{"formula": "hydroxylated monoclinic ZrO2(-111), with 4.5 bridging OH per nm²", "case": "MoO2Cl2 adsorbed on a full inhibitor layer of aniline (bound by aniline + OH* → C6H6N* + H2O; 2.3 per nm²), 1.33 nm² cell", "xc": "optB88-vdW//r2SCAN+rVV10", "remark": "not checked against measurements", "E_ads of the molecule (negative = bound) [eV]": -2.00}
{"formula": "[Hf(C3H6NO2)(OH)3(H2O)] in water", "case": "distorted octahedral, singlet, ligand bound by 1 amine N and 1 carboxyl O; ligand, in any protonation state: L-alaninate", "xc": "ωB97M-V/SMD//B3LYP-D4 with no outer waters", "E(HOMO) [eV]": -10.208, "LUMO eigenvalue (state may have diffuse character) [eV]": 0.664, "ΔG_solv (implicit solvent) [kJ mol⁻¹]": -181.2, "net dipole moment [D]": 13.12}
{"formula": "isolated slab of 10 cation layers cut parallel to the (010) plane of β-Ga2O3 (space group C2/m)", "case": "indexed in a 12.2 × 3.0 × 5.8 Å basis, double-sided replacement of oxygen with NH, 3 per side per 69 Å² cell", "xc": "r2SCAN+rVV10", "remark": "not checked against measurements", "avg. M–NH bond length (surface NH, bound to 3 cations) [Å]": 2.03, "average Bader charge of surface NH bonded to 3 cations [e]": -1.01, "avg. M–NH2 bond length (surface NH2, bound to 2 cations) [Å]": 2.02, "average Bader charge of surface NH2 bonded to 2 cations [e]": -0.45, "mean cation–O bond length for 2-coordinate O at the surface [Å]": 1.83, "average Bader charge of 2-fold coordinated surface O [e]": -1.27}
{"formula": "CH3NHC* ⟶ CH3NC* + H* at the Ni-terminated (100) facet of δ-phase Ni2Si (lattice constants b < a < c)", "xc": "harmonic transition-state theory on RPBE//rev-vdW-DF2", "log10 of the forward rate constant in s⁻¹ at 200 °C": 6.1, "log10 of the forward rate constant in s⁻¹ at 300 °C": 7.5, "log10 of the forward rate constant in s⁻¹ at 400 °C": 8.5, "log₁₀(k_−1/s⁻¹), reverse step, per site with θ = 1 for each reacting adsorbate, T = 300 °C": 1.4}
{"formula": "N-adsorbed Mo(110) (θ = 1.2 N/nm², initially adsorbate-free surface)", "case": "reaction N(g) → N(surface), surface area of 0.84 nm² per cell", "xc": "r2SCAN+rVV10", "remark": "this method missed its lab check", "mean differential reaction energy over the range from zero to this coverage [eV]": -6.67}
{"formula": "dissociation of AsH2(OH) into AsH(OH) and H in the gas phase", "xc": "CCSD(T)//ωB97X-D3(BJ)", "remark": "not checked against measurements", "energy required to break the bond at T = 0 K [eV]": 2.93}
{"formula": "the gas-phase ligand exchange MoH2Cp2 + BCl3 → MoHCp2Cl + BHCl2", "xc": "transition-state theory with Eckart tunneling on PBE0-D3(BJ)//ωB97X-D3(BJ)", "remark": "not checked against measurements", "log₁₀ of the rate coefficient in cm³ molecule⁻¹ s⁻¹ at 100 °C in the high-pressure limit": -20.1, "log₁₀ of the rate coefficient in cm³ molecule⁻¹ s⁻¹ at 200 °C in the high-pressure limit": -19.1, "log₁₀ of the rate coefficient in cm³ molecule⁻¹ s⁻¹ at 300 °C in the high-pressure limit": -18.4, "log₁₀ of the rate coefficient in cm³ molecule⁻¹ s⁻¹ at 400 °C in the high-pressure limit": -17.9}
{"formula": "wurtzite GaN with Li on 2.08% of the cation sites and Si on 4.17% of the cation sites", "case": "stress-free, one quasi-random Ga45Si2LiN48 cell, single domain", "xc": "HSE", "remark": "not checked against measurements", "piezoelectric stress coefficient e33 [C/m²]": 0.78, "piezoelectric stress coefficient e31 [C/m²]": -0.42, "piezoelectric stress coefficient e15 [C/m²]": -0.29, "e31,f piezoelectric coefficient of a substrate-clamped film [C/m²]": -0.60}